First-principles data

## In4PN3 [P63mc, #186]
SCAN results
remark: doubtful: it includes the strain energy of another functional's geometry
energy of mixing from InN and InP in the P63mc structure: 91.46 meV/atom

## In2PN [Pmc21, #26]
MACE-MPA-0+D3(BJ) (machine-learned potential) results
energy of mixing from InN and InP in the P63mc structure: 63.37 meV/atom